Computed values

When FeRuTe₄ (P2/m, monoclinic) is calculated with DFT-r2SCAN, the shear modulus is 76.7 GPa, the Young's modulus is 185 GPa, the Poisson ratio is 0.21, the density is 8.32 g/cm³, the hydrostatic bulk modulus is 105 GPa and the universal anisotropy index is 0.35. When NaEu2Te3 (C2/c) is calculated with DFT-HSE06, the calculated gap of one spin is 2.51 eV. We ran r2SCAN+rVV10 on SnTaTe₂ (P6₃/mmc, hexagonal) and found that its nearest neighbours (Ta–Te) is 2.77 Å and its nearest neighbours (Sn–Te) is 3.13 Å. When SrIn₃ (Pmmn, orthorhombic) is calculated with DFT-r2SCAN, the mean Bader charge (Sr) is 1.34 e and the mean Bader charge (In) is -0.45 e. When Y₄Co₃ (R3̄m, rhombohedral) is calculated with DFT-r2SCAN, the largest spin moment within a sphere is 1.38 μB. We ran r2SCAN+rVV10 on ordered Rb₀.₄Na₀.₆Br (C2/m, monoclinic) and found that its formation energy is -1.85 eV/atom. When K3TlIn2Br6 (C2/m) is calculated with r2SCAN+rVV10 shifted to the HSE06 gap, the refractive index at long wavelengths is 1.93, the electronic permittivity is 3.71, the refractive index at 589 nm is 2.00, the birefringence at long wavelengths is 0.012, the birefringence at 589 nm is 0.015 and the Abbe number is 16. We ran DFT-r2SCAN on Sr₃IrO₆ (R3̄, rhombohedral) and found that its field gradient Vzz (Sr) is -3.28 ×10²¹ V/m², its field gradient's asymmetry (Sr) is 0.77, its quadrupole coupling size (Sr) is 24.2 MHz and its highest NQR line (Sr) is 3.83 MHz. We ran DFT-r2SCAN on CaY₄Mg₅ (P4/mmm, tetragonal) and found that its formation energy is -0.11 eV/atom. We ran r2SCAN shifted to the HSE06 gap on Ba₂BiOsO₆ (R3̄, rhombohedral) and found that its calculated onset above band gap is 0.18 eV, its onset of direct absorption at 10 per μm is 2.74 eV, its direct absorption at 589 nm is 0.00 per μm and its efficiency of an ideal solar cell 0.5 μm thick by direct absorption is 12.3 %. When Ac₂MgVO₆ (R3̄, rhombohedral) is calculated with r2SCAN+U, the sizes of spin moments (with spin-orbit coupling, V) is 0.80 μB and the net spin moment (with spin-orbit coupling) is 1.00 μB per formula unit. We ran DFT-r2SCAN on CuZnSn (F4̄3m, cubic) and found that its states at the Fermi level is 0.30 per eV per atom. When Ag₃SnF₈ (C222, orthorhombic) is calculated with DFT-r2SCAN, the states at Fermi level with spin-orbit coupling is 0.44 per eV per atom. When the 121Sb Mössbauer effect in BaSn₄Sb₂ (R3̄m, rhombohedral) is calculated with r2SCAN+rVV10, the isomer shift against InSb (Sb) is -0.71 mm/s, the quadrupole coupling (Sb) is 0.27 mm/s, the field gradient Vzz (Sb) is -0.62 ×10²¹ V/m² and the field gradient's asymmetry (Sb) is 0.00. We ran DFT-r2SCAN on HfTi₄Nb₂ (R3̄m, rhombohedral) and found that its bulk modulus is 115 GPa. We ran DFT-r2SCAN on NaAlSeS (Cc, monoclinic) and found that its volume is 24.3 Å³/atom.